DFT results

| Compound | Space group | Functional | Bulk modulus [GPa] |
|---|---|---|---|
| CaZnO2 | Pnma | r2SCAN meta-GGA | 109 |
| Rh2NbGa | I4/mmm | r2SCAN meta-GGA | 231 |